Simulation summary

a single Ru adatom on Co(0001) with Sb in a quarter of its top layer by transition-state theory on r²SCAN+rVV10 with RPBE's prefactor (remark: not checked against measurements; the adatom is metastable, as it's lower once it enters or rearranges the surface; the added element's arrangement is assumed) -> hopping rate per path in the easiest direction at 25 °C 410 s⁻¹, hopping rate per path in the easiest direction at 100 °C 34000 s⁻¹, hopping rate per path in the easiest direction at 250 °C 5.3e+06 s⁻¹, hopping rate per path in the easiest direction at 400 °C 8.6e+07 s⁻¹
4H-SiC in P63mc, P on Si's site next to interstitial C, 4H polytype, charge 0, spin 1/2, on the hexagonal site of Si, about Cs symmetry by DD-PBE0 on HSE06 geometries -> net spin magnetization summed over all C sites 0.80 electrons, net spin magnetization summed over all P sites 0.04 electrons, net spin magnetization summed over all Si sites 0.17 electrons
N on O's site in amorphous In-Ga-Zn oxide (In:Ga:Zn = 1:1:2), at an O site originally bonded to Zn at 1.97 Å, Zn at 2.07 Å, In at 2.13 Å, In at 2.29 Å, Fermi level at the conduction band minimum, against ½N2 and ½O2 by DD-PBE0 (remark: a learned potential made the glass; not checked against measurements, and a related check on crystals missed; one site in one model) -> charged-state formation energy (q = +1) 6.43 eV, charged-state formation energy (q = -1) 3.47 eV
gas-phase electron–GeCl₄ collision process yielding the GeCl₃⁺ fragment ion, a neutral Cl atom and 2 free electrons by ωB97M-V//ωB97X-D3(BJ) (remark: not checked against measurements) -> 0 K thermochemical threshold energy 12.26 eV
Si(111) terminated with one H per outermost Si atom, etch step (*Si)3SiH + F2(g) → (*Si)3SiF + HF(g) (F2 replacing H), surface area of 1.15 nm² per cell by ωB97M-V//r²SCAN+rVV10 with a CCSD(T) cluster correction (remark: not checked against measurements) -> overall reaction energy, separated reactants to separated products -6.75 eV, reaction energy from the separated reactants to the adsorbed products, before desorption -6.86 eV, product desorption energy 0.11 eV
Cu2O(100) with 5.6 bridging OH per nm² (a model of copper's native oxide), reaction C2H3O2* + H2 → AcOH + H* at a full inhibitor layer of acetic acid (bound by AcOH + OH* → C2H3O2* + H2O; 5.6 per nm²), 1.43 nm² cell, gas at 10 Pa by transition-state theory on rev-vdW-DF2//r²SCAN+rVV10 (remark: r2SCAN+rVV10 missed its lab check on layers' densities and losses; a lower path may exist; the reference surface relaxed to a lower form) -> log10 of the site-normalised net rate (s⁻¹) at 150 °C, parallel reactions not considered -7.9, log10 of the site-normalised net rate (s⁻¹) at 250 °C, parallel reactions not considered -5.9, log10 of the site-normalised net rate (s⁻¹) at 350 °C, parallel reactions not considered -4.6, log10 of the site-normalised net rate (s⁻¹) at 450 °C, parallel reactions not considered -3.6
[Pd(OH)₆]2− in water, singlet with an octahedral ligand arrangement by B3LYP-D4/C-PCM with no outer waters -> largest harmonic wavenumber 3770 cm-1
amorphous oxide with a metal composition of In:Ga:Zn = 1:3:6, O atom (neighbours Ga at 1.84 Å (which has 4 O), Ga at 1.90 Å (4 O), Zn at 2.12 Å (4 O)), defect-free quenched configuration #2, spectral broadening 1 eV, measured ZnO peak used as the energy calibration standard by r²SCAN with a full core hole (remark: not checked against measurements; a learned potential made the glass) -> O K-edge XANES peak cross-section (only peak) 1.36 Mb
amorphous Ga₂O₃ (a-Ga₂O₃), Ga atom (bonded to 4 O; 2.63 Å from the defect) at an O vacancy holding two H (charge +2; as one H on metal and a hydroxyl; the missing O was bonded to 4 Ga; nearest metals Ga at 1.8 Å, Ga at 2.1 Å, Ga at 2.2 Å, Ga at 2.4 Å and Ga at 3.3 Å) by LAK on r²SCAN geometries (remark: such values missed their lab check; a learned potential made the glass) -> ⁷¹Ga quadrupole coupling constant (C_Q) 39.0 MHz
Hf₀.₅Zr₀.₅O₂ (polar orthorhombic, Pca2_1) co-doped with Al on 3.12% and Ga on 3.12% of cation sites, with charge-compensating vacancies on 1.56% of the O sublattice, fully relaxed, single Hf₁₅Zr₁₅AlGaO₆₃ SQS by r²SCAN+rVV10 (remark: not checked against measurements) -> bulk modulus (Voigt–Reuss–Hill average) 201 GPa, G_H 91 GPa
the reaction CH3C(CH)CH3* → CH3C(C)CH3* + H* on Si-terminated TaSi2(10-12) by r²SCAN+rVV10//rev-vdW-DF2 (remark: not checked against measurements) -> energy change of the surface reaction, each species adsorbed on its own -0.01 eV
rutile TiO2 with 2 Te for Ti in 8 formula units, one quasi-random cell, stress-free, space group Cm by r²SCAN+rVV10 (remark: not checked against measurements) -> normalised weight w_O at the valence band edge 0.61, normalised weight w_Te at the valence band edge 0.22, normalised weight w_Ti at the valence band edge 0.17, Ti-projected weight of the conduction band edge 0.96
Ru–Au pair (neutral atoms, isolated), pair energy minus the sum of the isolated-atom energies, lowest state found by scalar-relativistic LDA (remark: not checked against measurements) -> pair potential V(r) at r = 0.9 Å 424.0 eV, pair potential V(r) at r = 1 Å 257.7 eV, pair potential V(r) at r = 1.1 Å 159.4 eV, pair potential V(r) at r = 1.2 Å 99.83 eV, pair potential V(r) at r = 1.3 Å 62.74 eV, pair potential V(r) at r = 1.4 Å 38.91 eV
the gas-phase reaction PH2(iPr) → PH2 + iPr by a collision-limit estimate on CCSD(T)//PBE0-D3(BJ) (remark: not checked against measurements) -> common logarithm of an upper bound on the high-pressure-limit rate constant in s⁻¹ at 200 °C -11.9, common logarithm of an upper bound on the high-pressure-limit rate constant in s⁻¹ at 300 °C -6.5, common logarithm of an upper bound on the high-pressure-limit rate constant in s⁻¹ at 400 °C -2.8
gas-phase reaction Al(N(CH3)2)2Cp → AlCp + CH3N(CH3)N(CH3)CH3 by r²SCAN+rVV10//PBE0-D3(BJ) (remark: not checked against measurements) -> heat of reaction, ΔH, at 298 K 278.4 kJ mol⁻¹
Zr-doped InGaZnO₄ (R3m, 25% of In sites substituted, 3.1×10²¹ cm⁻³), Ga and Zn on separate crystal planes, periodically arranged neutral dopants, cell fixed to the undoped r2SCAN one, spin-orbit interaction omitted by LAK on r²SCAN geometries (remark: not checked against measurements) -> E_F relative to the CB edge (undoped host, equal number of excess electrons, jellium countercharge) 1.961 eV
aqueous cleavage of the Si-B bond of Si(OH)3-BH3⁻ (a cluster model of boron-doped silicon) by OH⁻, 3 additional explicit water molecules, 1 M etchant, dissociative pathway by DLPNO-CCSD(T)/CBS//B3LYP-D4 plus ωB97M-V/SMD solvation (remark: this method missed its lab check; the change with temperature is unreliable; continuum solvation is poor at so high a charge) -> per-bond log10 TST rate (rate in s⁻¹) for 1 M etchant at T = 80 °C -9.6
β-phase Si₃N₄(0001) with surface group densities of 6.0 nm⁻² (NH₂) and 6.0 nm⁻² (NH), reaction N-H* + Mo(NtBu)2(NMe2)2 → N-Mo(NtBu)2(NMe2)* + HNMe2 (first ligand exchange), A = 1.50 nm² per surface cell by transition-state theory on rev-vdW-DF2//r²SCAN+rVV10 (remark: r2SCAN+rVV10 missed its lab check on barriers) -> log k (base 10, s⁻¹) referenced to the adsorbed state, T = 100 °C 0.9, log k (base 10, s⁻¹) referenced to the adsorbed state, T = 200 °C 3.2, log k (base 10, s⁻¹) referenced to the adsorbed state, T = 300 °C 4.8, log k (base 10, s⁻¹) referenced to the adsorbed state, T = 400 °C 5.9
adlayer of dmpd on Ru(0001), 1.02 nm² cell, dmpd: 2,4-dimethylpentadienyl by r²SCAN+rVV10//rev-vdW-DF2 (remark: not checked against measurements) -> ΔE_f per adsorbate at 1.0 nm^-2 vs. CH₄(g) and H₂(g), mean 4.30 eV, ΔE_f per adsorbate at 2.0 nm^-2 vs. CH₄(g) and H₂(g), mean 4.79 eV, ΔE_f per adsorbate at 2.9 nm^-2 vs. CH₄(g) and H₂(g), mean 5.62 eV, ΔE_f per adsorbate at 3.9 nm^-2 vs. CH₄(g) and H₂(g), mean 6.25 eV
hydrogen-free a-SiOC containing 9 at.% carbon (Si₄₂C₁₀O₆₄ cell), one H2 molecule, at one cell's lowest site, centred 3 Å from the nearest atom of the undisturbed glass, closest contacts H to O 2.71 Å and H to O 2.80 Å by r²SCAN+rVV10 (remark: not checked against measurements; the glass is a bond-switching model) -> E_sol (vs. free gas, < 0 if bound) -0.14 eV, zero-point energy correction to the solution energy 0.06 eV
gas-phase reaction Cu(OiPr) → Cu(OH) + propene by r²SCAN-D4//PBE0-D3(BJ) (remark: not checked against measurements) -> ΔrH(298 K) 69.2 kJ mol⁻¹
Mg2Ir5ZnB2 in P4/mbm, r2SCAN structure by PBEsol + Boltzmann transport with a constant mean free path (remark: the same calculation in r2SCAN missed its lab check; so anisotropic that a polycrystal's value can lie far from the mean) -> apparent carrier conc. n_Hall at 295 K (from magnitude of avg. R_H) 4.33 ×10²² cm⁻³, Hall-effect mobility at 295 K per nm of carrier mean free path 1.17 cm² V⁻¹ s⁻¹
ZrO2 in P42/nmc, Ga on Zr's site by r²SCAN with HSE06 band edges (remark: a charge may not be stable; the host's gap may be too narrow; the carriers probably lie mostly on the host's atoms; this method missed its lab check) -> (3-/1-) defect level above the top of the valence band 5.43 eV, (3-/1-) defect level below the bottom of the conduction band 0.27 eV
rhombohedral LiNbO₃ in No. 161, P-on-O substitution (P_O) by DD-RSH-CAM (remark: this method missed its lab check) -> (1-/3+) defect level above the top of the valence band 4.83 eV, (1-/3+) defect level below the bottom of the conduction band 1.46 eV